First-principles data

compound & space group & case & method & remark & EA [eV] \\
\hline
GeTe & - & Se substituting for Te in a sheet, 6.25% Se & HSE06 & doubtful & 3.41 \\
MgPbBr$_{4}$ & No. 10 & nanosheet, number of layers: 1 & HISS & - & 3.40 \\
Cd$_{3}$Zn$_{2}$S$_{2}$Te$_{3}$(1 0 0) surface & No. 44 & 4.3 Å slab & r2SCAN+rVV10 & - & 3.66 \\
ordered Rb₀.₂K₀.₈F & - & film, in (110) orientation,, thickness ≈ 11 Å, indexed as {321} in the underlying cubic cell, Tl substituted for the outermost K & SOGGA & - & 1.31 \\
LiBaAlF$_{6}$(11$\bar{2}$0) surface & No. 149 & 7.7 Å slab & r2SCAN & - & 1.27 \\
Ca$_{3}$N$_{2}$(1 0 0) surface & No. 12 & 12.1 Å slab & HSE12s & - & 1.76 \\
Te2As2Se & R-3m & sheet, 2 layers & PBEsol+D3(BJ) & - & 4.22 \\
SbInSeTe$_{2}$ & No. 160 & nanosheet, 2-layer & rev-vdW-DF2 & doubtful & 4.52 \\
PbSnS$_{2}$(0 1 0) surface & No. 59 & 5.8 Å slab & PBEsol & - & 3.03 \\
KHgS & C2/m & (001) surface, 14.2 Å film & r2SCAN & - & 1.84 \\
InNiF6 & R-3 & (10-10) surface, 4.4 Å film & PBEsol & - & 8.36 \\
MgCd$_{3}$SSe$_{3}$(0 1 0) surface & No. 8 & 10.6 Å slab & r2SCAN+D3(BJ) & - & 3.97 \\
GeO2 & C2/m & (001) surface, 6.0 Å film & r2SCAN & - & 5.24 \\
CaMgP2Se6 & R3 & sheet, 2 layers & LDA & - & 4.33 \\
Bi$_{2}$Sb$_{4}$SeTe$_{8}$ & No. 12 & nanosheet, number of layers: 1 & SG4 & - & 4.33 \\
scheelite-type NaReO$_{4}$(0 0 1) surface & - & 5.8 Å slab & r2SCAN & - & 4.32 \\
Ca$_{2}$SF$_{2}$(10$\bar{1}$1) surface & No. 164 & 9.0 Å slab & r2SCAN+D3(BJ) & - & 0.91 \\
CaO$_{2}$(1 0 0) surface & No. 33 & 3.5 Å slab & HSE06 & - & 1.68 \\
UO$_{2}$F$_{2}$ & No. 166 & nanosheet, number of layers: 1 & rVV10+SOC & - & 7.17 \\
Ga2Al2AsSb3 & Cm & (010) surface, 10.7 Å film & HSE06 & - & 4.05 \\
KUF6 & R-3 & (11-20) surface, 3.8 Å film & LDA+U & - & 4.52 \\
LiMnF$_{4}$(0 1 0) surface & No. 14 & 9.3 Å slab & HSE06 & - & 5.09 \\
CdZn$_{2}$Se$_{3}$ & No. 11 & nanosheet, 2-layer & r2SCAN+D3(BJ) & - & 4.02 \\
Sr3SiCl2 & Immm & (100) surface, 12.2 Å film & HSE06 & - & 2.02 \\